When Mg diffusion along the Σ11 (113)[1-10] symmetric tilt grain boundary in fcc Ir is calculated with r2SCAN meta-GGA (remark: this method missed its lab check), the segregation energy from its most stable site in bulk Ir (negative if bound) is -0.21 eV.